Calculated properties

crystal & symmetry & system & functional & remark & surface energy [J/m²] \\
\hline
IrNiCu₂ & P4mm, #99 & (110) face, 7.4 Å thick & DFT (PBEsol) & - & 2.4 \\
Fe₃Si₄ & C2/m, #12 & (001) face, 13.3 Å thick & DFT (PBEsol) & - & 1.9 \\
MgZrPd₂ & P4/mmm, #123 & (110) face, 4.5 Å thick & HSEsol & doubtful: it includes the strain energy of another functional's geometry & 1.3 \\
CuAlSSe & Cc, #9 & (010) face, 3.8 Å thick & r2SCAN meta-GGA & - & 0.5 \\
WTiO₄ & P2₁2₁2, #18 & (100) face, 9.3 Å thick & r2SCAN meta-GGA & - & 1.2 \\
MgSc₄AgZn₂ & R3̄m, #166 & (112̄0) face, 4.8 Å thick & DFT (PBEsol) & - & 1.3 \\
RhNiP & P6̄2m, #189 & (101̄0) face, 15.3 Å thick & optB88-vdW & doubtful: it includes the strain energy of another functional's geometry & 1.6 \\
Ni4Si & I4/m & (110) surface, 15.3 Å film & DFT (PBEsol) & - & 2.8 \\